Calculated properties

DD-PBE0 on HSE06 geometries run on wurtzite AlN (space group P63mc), C on N's site next to Ga on Al's site, charge 0, spin 1/2, about C1 symmetry, nucleus: Al with 3 N at 1.88 to 1.91 Å and 1 C at 1.94 Å, 1.94 Å from the atom with the most spin finished: ²⁷Al C_Q = 4.23 MHz, site spin magnetisation (Voronoi-cell integration) = 0.011 electrons